Computed values

1. Ga3RhScY2Ge2 in Amm2: r2SCAN colour CIELAB (L*) 76, colour CIELAB (a*) 2, colour CIELAB (b*) -4, colour CIELAB (C*) 4
2. Bi4Zr in I-42m: r2SCAN+rVV10 colour CIELAB (L*) 81, colour CIELAB (a*) 2, colour CIELAB (b*) 1, colour CIELAB (C*) 2